At the r²SCAN level, a neutral Al monovacancy in TiAl3 (space group I4/mmm) (lowest-energy Al site, referenced to elemental Al) (remark: not checked against measurements) shows a defect formation energy of 2.55 eV.

According to r2SCAN+rVV10, an amorphous HfO2 surface with a starting OH density of 6.7 nm⁻², of which 6.7 nm⁻² has been replaced by bromine (A = 1.20 nm² per surface cell) (remark: a rebuilt layer, which a real surface needn't reach; from a provisional projection; one patch of a glass that a learned potential made) has a mean Br-Hf ICOHP (added Br bonded to 2 Hf) of -2.94 eV and a mean Br-Hf bond order ICOBI (added Br bonded to 2 Hf) of 0.51.